Q: What does r2SCAN+rVV10 give for Rb4Ce3SmS8 (#166)?
A: The volume is 29.3 Å³/atom.

Q: What does DFT (r2SCAN) give for Ca2Cu3ZnAl4 (P-4m2)?
A: The volume is 18.1 Å³/atom.

Task: estimate the DFT (r2SCAN) result for Sr3AuGe3 (C2/m).
Answer: volume 27.2 Å³/atom

Task: estimate the DFT (r2SCAN) result for Ca2Ni15Zn2 (R-3m).
Answer: volume 12.6 Å³/atom

Task: estimate the DFT (r2SCAN) result for Li2PaNpN4 (#119).
Answer: volume 13.5 Å³/atom

Task: estimate the DFT (r2SCAN) result for Li2Cu2ZrS4 (#12).
Answer: volume 17.1 Å³/atom

Task: estimate the DFT (r2SCAN) result for PdCu2Zn5 (#139).
Answer: volume 13.2 Å³/atom

Q: What does DFT (r2SCAN) give for La3Pt2Ag2Ge4 (#71)?
A: The volume is 22.1 Å³/atom.

Task: estimate the r2SCAN+rVV10 result for Rb2BeGeCl6 (#160).
Answer: volume 28.5 Å³/atom

Task: estimate the DFT (r2SCAN) result for Na3PO3S (#161).
Answer: volume 14.9 Å³/atom

Task: estimate the DFT (r2SCAN) result for Sr2IrAgN (#123).
Answer: volume 22.3 Å³/atom

Q: What does DFT (r2SCAN) give for Zr2Cr4Ga3C3 (#15)?
A: The volume is 12.7 Å³/atom.

Task: estimate the r2SCAN+U+rVV10 result for K3Na3VCl8 (#166).
Answer: volume 26.4 Å³/atom

Q: What does DFT (r2SCAN) give for Rh5IrGa6 (Immm)?
A: The volume is 13.6 Å³/atom.

Task: estimate the DFT (r2SCAN) result for RbAg2PS4 (I-42m).
Answer: volume 23.4 Å³/atom

Q: What does r2SCAN+rVV10 give for Y2I2Cl (#12)?
A: The volume is 34.1 Å³/atom.